| crystal | space group | method | result |
|---|---|---|---|
| CsFeGeO4 | C2 | r2SCAN+U | net moment 0.00 μB/atom |
| TiTaOs2 | Fm-3m | DFT (PBE) | energy of formation -0.48 eV/atom |
| Cs2WSe4 | Fd-3m | r2SCAN meta-GGA | energy of formation -0.88 eV/atom |
| glaserite-type Na3Fe(PO4)2 | - | r2SCAN+U | energy of formation -2.40 eV/atom |